First-principles data

cubic Y2O3, substitutional F on the O site, charge 0, spin 1/2, about C1 symmetry, nucleus: Y with 6 O at 2.24 to 2.37 Å, 3.67 Å from the atom with the most spin | HSE06 (remark: this charge is never the stable one) | N↑ − N↓ in the atom's Voronoi cell: 0.131 electrons | atomic s spin population ρ_s (PAW sphere): 0.005 electrons | p-projected spin magnetization within the atom's PAW sphere: 0.020 electrons | N_d↑ − N_d↓ in the atom's PAW sphere: 0.062 electrons | atomic f spin population ρ_f (PAW sphere): 0.004 electrons
α-cristobalite SiO2(101) surface with 4.9 single silanol groups per nm², band of the S-H stretch of SH bonded to Hf (one mode per cell) at the reacting site after the step O-HfCl3* + H2S → O-HfCl2(SH)* + HCl (earlier: HfCl4 binds at O-H and loses Cl as HCl), 1.6 nm² cell | r2SCAN+rVV10 (remark: such values missed their lab check in r2SCAN+rVV10; the product may have lower forms) | harmonic normal-mode frequency: 2668 cm-1 | band position with Morse anharmonic correction: 2563 cm-1 | harmonic vibrational frequency upon H-to-D isotopic substitution: 1915 cm-1
dimerized Si(100)-(2×1) surface saturated with one H atom per dimer atom, reaction Si-H* + HfCl4 → Si-Cl* + HfHCl3, 1.18 nm² cell, gas at 10 Pa | transition-state theory on optB88-vdW//r2SCAN+rVV10 (remark: r2SCAN+rVV10 missed its lab check on sticking probabilities) | lg(r_net / s⁻¹) per site, competing pathways excluded, T = 150 °C: -8.3 | lg(r_net / s⁻¹) per site, competing pathways excluded, T = 250 °C: -6.7 | lg(r_net / s⁻¹) per site, competing pathways excluded, T = 350 °C: -5.6 | lg(r_net / s⁻¹) per site, competing pathways excluded, T = 450 °C: -4.9
bare NiAl(110), surface Ni atom (bonded to 6 Al and 4 Ni, and to F of the adsorbate; 0.2 Å below the adsorbate-free surface's top heavy atom; one of 2 alike) beside reacted SF4 (split into S (on Al and Ni), 2 × F (on Al and Ni) and 2 × F (on Al)), coverage 1.08 per nm² | PBEsol ΔSCF on r2SCAN+rVV10 geometries (remark: its lab check passed, but had no case like this; other products may be lower) | Ni 2p3/2 XPS peak position on a Fermi-referenced binding-energy scale calibrated with one measured line: 852.30 eV | E_B(Ni 2p3/2) − E_B(substrate Ni 2p3/2): -0.58 eV
GaN (P63mc) with Ge on 1.39% of the Ga sites (6.1×10²⁰ cm⁻³), periodic array of neutral dopants, at the undoped r2SCAN lattice, no spin-orbit coupling | LAK on r2SCAN geometries (remark: not checked against measurements) | ε_F − ε_c for the undoped host with a jellium background at matched electron concentration: 0.931 eV
short-circuited SrRuO3/PbTiO3/SrRuO3 (001) capacitor with a tetragonal P4mm film and RuO2-terminated electrodes, 17 cation planes thick, ending in PbO, cubic perovskite SrRuO3 strained to fit the film, abrupt single-domain model, with Ba in place of all the outermost cations at its top interface, polarized toward the top interface, planes counted from the interface that the polarization points away from | r2SCAN+rVV10 (remark: not checked against measurements) | electronic density of states D(E_F) in cation layer 13: 0.00018 per eV per cation | electronic density of states D(E_F) in cation layer 14: 0.019 per eV per cation | electronic density of states D(E_F) in cation layer 15: 0.0019 per eV per cation | electronic density of states D(E_F) in cation layer 16: 0.13 per eV per cation | electronic density of states D(E_F) in cation layer 17: 0.029 per eV per cation
Ru(dmbd)(CO)3 adsorbed on Ru(0001) precovered with 1.3 dmbd per nm², 1.59 nm² cell, dmbd: 2,3-dimethylbutadiene | r2SCAN+rVV10//rev-vdW-DF2 (remark: the same calculation in rev-vdW-DF2 missed its lab check on clean surfaces; a ligand is bound by another atom than usual) | adsorption energy E_ads (negative = bound): -4.31 eV
clean molybdenum (110) surface, reaction Ru(EtCp)2 → C14H17Ru* + H* (by C-H scission; Ru(EtCp)2 = bis(ethylcyclopentadienyl)ruthenium) at a full inhibitor layer of (dimethylamino)trimethylsilane (bound by SiMe3(NMe2) → SiC5H14N* + ½ H2; 2.0 per nm²), 1.54 nm² cell, gas at 10 Pa | transition-state theory on r2SCAN+rVV10 (remark: not checked against measurements; the inhibitors move aside, over an unknown barrier; with estimated vibrations) | Arrhenius activation energy of the reaction from the adsorbed state at 250 °C: 1.01 eV | log10 of the prefactor of the reaction from the adsorbed state in s⁻¹ at 250 °C: 12.9 | log10 of the surface reaction rate constant relative to the adsorbed state, k in s⁻¹, T = 250 °C: 3.2 | log10 k_r (reverse reaction, k_r in s⁻¹) at 250 °C: 2.6 | log10 of the probability of reaction per gas-surface collision at 250 °C: -8.6
amorphous In-Ga-Zn-O (In:Ga:Zn = 3:1:1), O atom (neighbours In at 2.08 Å (which has 6 O), In at 2.17 Å (5 O), In at 2.18 Å (4 O); 2.82 Å from the defect) at an O vacancy (charge 0; the missing O was bonded to 3 In; nearest metals In at 1.9 Å, In at 1.9 Å, In at 2.0 Å, Ga at 3.5 Å and In at 3.8 Å), 1 eV broadening, energy scale calibrated to ZnO's measured peak | LAK with a full core hole on r2SCAN geometries (remark: not checked against measurements; a learned potential made the glass) | peak absorption cross section at the oxygen K edge (1st peak out of 4): 0.89 Mb | O K-edge XAS peak cross-section (peak 2 of 4): 0.73 Mb | O K-edge XANES peak cross-section (peak 3 of 4): 0.49 Mb | oxygen K-edge X-ray absorption cross section at peak 4 of 4: 0.41 Mb
Ge-doped rutile TiO2 (1 Ge replacing Ti in 8 formula units), (110) film clamped to the lattice of RuO2, space group Cm, the ideal rutile cell's axes a ≤ b | PBEsol (remark: not checked against measurements; for one orientation of the dopants) | lattice parameter a: 4.485 Å | unit cell parameter b: 4.485 Å | lattice parameter c: 3.094 Å | volume per f.u.: 31.12 Å3 | maximum deviation of the cell angles from 90°: 0.8 °
amorphous In-Zn-O with In:Zn = 2:1, Zn atom (bonded to 4 O at 1.95 to 2.05 Å) (the higher in coupling of 2 such), defect-free, quenched sample 1 | r2SCAN (remark: such values missed their lab check; a learned potential made the glass) | ⁶⁷Zn quadrupole coupling constant (C_Q): 19.5 MHz | electric field gradient asymmetry parameter: 0.85
InGaZnO4 in a low-density amorphous state at 5.53 g/cm³, O atom (bonded to 3 In and 1 Zn at 2.10 to 2.29 Å), defect-free, quenched sample 5 | LAK on r2SCAN geometries (remark: such values missed their lab check; a learned potential made the glass) | oxygen-17 quadrupolar coupling C_Q: 2.09 MHz
Cl atom adsorbed on the clean Ni(111) surface, coverage 1.20 per nm² | r2SCAN+rVV10 | surface deformation energy: 0.09 eV | interaction energy of the deformed adsorbate and surface: -4.00 eV | E_c^nl contribution to E_ads: -0.18 eV | zero-point vibrational energy difference upon adsorption: 0.03 eV | maximum adsorbate vibrational wavenumber (harmonic approximation): 299 cm-1
diamond (C), B-B pair (B(C)–B(C)), in its lowest form at each charge | DD-r2SCAN (remark: the pair may not be bound) | relaxation volume ΔV_rel of the -2 charge state, Fermi energy at the valence band edge: 3.8 Å3 | relaxation volume of the defect with charge -2, electron chemical potential at the CBM: 2.1 Å3 | sensitivity of the defect formation energy to biaxial tensile strain in the (001) plane, charge state -2, electron chemical potential at the VBM: -201 meV/% | strain sensitivity of the defect formation energy under [110] uniaxial tensile stress, signed minimum over orientations (q = -2, Fermi level at VBM): -100 meV/% | upper limit over orientations of the formation energy vs. tensile strain slope, uniaxial stress along [110], charge -2, Fermi energy at the valence band edge: -98 meV/%
Hf0.5Zr0.5O2:Y (Pca2₁, 6.25% cation-site substitution, 1.56% of O sites vacant for charge balance), (001) film at -2% biaxial strain, one quasi-random Hf15Zr15Y2O63 cell, uniform polarization reversal through the tetragonal structure | r2SCAN (remark: not checked against measurements) | switching barrier E_b: 45.4 meV per formula unit | relative energy of the reversed state (initial state = 0, dopants not redistributed): 18.3 meV per formula unit | switched charge density along c divided by two (P_s): 52.8 μC/cm2
amorphous In-Ga-Zn oxide (In:Ga:Zn = 1:3:6), In atom (bonded to 5 O; 2.55 Å from the defect) at an O vacancy holding two H (charge +2; as one H on metal and a hydroxyl; the missing O was bonded to 1 In, 1 Ga and 1 Zn; nearest metals Ga at 2.1 Å, Zn at 2.5 Å, In at 2.7 Å, Zn at 3.3 Å and Ga at 3.5 Å) | r2SCAN (remark: not checked against measurements; a learned potential made the glass; without the cell's charged background, about 0.2 eV higher per unit of positive charge; with the core hole its sign may differ) | ΔE_B(In 1s, initial state) with respect to the pristine-film In average: 0.10 eV | initial-state ΔBE(In 1s) vs. the same atom without the defect: 0.32 eV
m-ZrO2 (001) slab in vacuum (P21/c, 8 cation layers), bare | r2SCAN+rVV10 (remark: not checked against measurements) | tensile surface stress along the 5.13 Å in-plane lattice vector (compression negative): 2.86 N/m | surface stress f_⊥ (perpendicular to the 5.13 Å cell edge, positive for tension): 4.55 N/m | absolute value of the shear surface stress τ_xy with x parallel to the 5.13 Å lattice vector: 5.23 N/m
Mo(C6H6)2 on the bare Ta-terminated θ-TaN(0001) surface, coverage 1.12 per nm², intact | rev-vdW-DF2 (remark: partly dissociated, with a bond stretched by over 18%; the surface is metastable, as it has a lower form) | shortest Mo-Ta bond length between adsorbate and surface: 2.88 Å
gas-phase dissociative ionization e⁻ + GeCl2(thf) → GeCl(thf)⁺ + Cl + 2 e⁻, thf: tetrahydrofuran | ωB97M-V//ωB97X-D3(BJ) (remark: not checked against measurements) | 0 K thermochemical threshold energy: 10.04 eV
formation of adsorbed Cp and SiCl3 from adsorbed cyclo[CH(SiCl3)CHCHCHCH] on silicon-terminated hexagonal MoSi2(10-11) | RPBE//rev-vdW-DF2 | activation barrier relative to the adsorbed reactant: 2.14 eV | transition-state energy referenced to the vapor-phase reactant: 1.91 eV
free pair of neutral magnesium and strontium atoms, lowest electronic state found, classical scattering by the repulsive part of the potential, by centre-of-mass energy | scalar-relativistic MP2 (remark: not checked against measurements; less sure, as one determinant describes the pair poorly) | transport cross section at 100 eV: 3.83 Å² | transport cross section at 300 eV: 2.03 Å² | transport cross section at 1000 eV: 0.983 Å² | transport cross section at 3000 eV: 0.449 Å²
a regular Si-O bond near the interface of amorphous La2O3 on amorphous SiO2, 2.7 Å into the amorphous SiO2 from interface 1, total charge 0, reaction: Si-O + H2O → Si-OH + H-O | RPBE + transition-state theory with a kT/h prefactor (remark: one path at one site in one model; more than one step, with one saddle converged; not checked against measurements) | log10(k_f/s⁻¹) with zero-point energy correction at 125 °C: 9.7 | log10(k_f/s⁻¹) with zero-point energy correction at 400 °C: 11.3 | zero-point-corrected log10 of the reverse reaction rate in s⁻¹ at 125 °C: -8.4 | zero-point-corrected log10 of the reverse reaction rate in s⁻¹ at 400 °C: 0.5
abstraction GaF3(g) + H(g) → GaF2(g) + HF(g) | CCSD(T)//ωB97X-D3(BJ) | enthalpy change of the reaction at 298 K: -45.4 kJ/mol
encounter complex in the gas-phase silyl-transfer reaction between CoCl2 and SiH4 yielding Co(SiH3)Cl and HCl, quartet | PBE0-D3(BJ)//ωB97X-D3(BJ) (remark: not checked against measurements) | H_rel (298 K, separated reactants as zero): -31.1 kJ/mol
wurtzite AlN co-doped with Zn (16.7% of cation sites) and Ti (16.7% of cation sites), stress-free, one quasi-random Al32Zn8Ti8N48 cell | PBEsol (remark: not checked against measurements) | lattice parameter a: 3.168 Å | lattice constant c: 5.030 Å
gas-phase reaction CuCl(C2Me2) → CuCl + butyne, C2Me2: 2-butyne, butyne: 2-butyne | a collision-limit estimate on ωB97M(2)//PBE0-D3(BJ) (remark: not checked against measurements) | upper-bound log10 k(p→∞) at 200 °C, with k in s⁻¹: -4.0 | upper-bound log10 k(p→∞) at 300 °C, with k in s⁻¹: -0.3 | upper-bound log10 k(p→∞) at 400 °C, with k in s⁻¹: 2.2
Hg7Rb2 (P-3m1), r2SCAN structure | PBEsol | mean Fermi velocity v_F: 7.16 ×10⁵ m/s
orthorhombic Y3Ge5, r2SCAN structure, axes a < c < b | LAK + Boltzmann transport with a constant relaxation time (remark: the same calculation in r2SCAN missed its lab check on Hall coefficients for a constant mean free path; a component's sign depends on the scattering that is assumed; so anisotropic that a polycrystal's value can lie far from the mean) | ordinary R_H at 295 K (H ∥ a, low-field limit, negative if electron-like): 3.68 ×10⁻¹⁰ m³/C | weak-field ordinary Hall coefficient at 295 K with the magnetic field along the b axis: 2.58 ×10⁻¹⁰ m³/C | ordinary weak-field Hall coefficient at 295 K with the field along the c axis (negative for electron-like carriers): 8.74 ×10⁻¹⁰ m³/C | ordinary R_H at 295 K (low-field limit, directional average, negative if electron-like): 5.00 ×10⁻¹⁰ m³/C
perfect crystal of fcc Rh, pulled normal to (111) at 0 K with the lateral lattice held and no shear, in its smallest cell, which allows no slip | r2SCAN (remark: a magnetic state lies lower at the highest stress) | mean lateral stress (at the highest normal stress, tension positive): 15.8 GPa
Nb (Im-3m), freestanding NW (wire axis ∥ [110], D = 1.34 nm), 36 atoms per repeat | PBEsol + non-self-consistent spin-orbit coupling on rescaled r2SCAN geometries (remark: functionals differ widely on its moments) | N(E_F): 1.40 states/(eV atom)
clean InP(001)-2×4 with mixed dimers, reaction AsH2C(CH3)3(g) → AsHC(CH3)3* + H* (dissociative adsorption; AsHC(CH3)3 goes to the In atom and H to the P atom) at the two atoms of one dimer (bare In and bare P), 2.77 nm² cell | r2SCAN+rVV10 | zero-point vibrational contribution to the activation energy out of the adsorbed precursor state: -0.09 eV | ΔZPE of the transition state relative to the separated reactants: -0.08 eV | ΔZPE_ads before reaction: 0.01 eV | zero-point vibrational energy (ZPVE) correction to the reaction energy of the product relative to the separated reactants: 0.00 eV
dissociative electron attachment to gas-phase BBrI yielding BI⁻ + Br | B2GP-PLYP-D3(BJ)//ωB97X-D3(BJ) (remark: not checked against measurements) | 0 K thermochemical threshold energy: 2.44 eV